Within CCSD(T) embedded in RPA+, the V_Cl[0] defect in rock-salt lithium chloride (neutral, unpaired electrons: 1) (remark: this method missed its lab check) is found to have a formation energy E_f for μ = ½E(isolated Cl2) of 5.26 eV.

Within r2SCAN, a shandite-type Ni3Tl2S2(0001) slab (top layer half a layer of Tl, then S) is found to have an electron work function of 4.43 eV.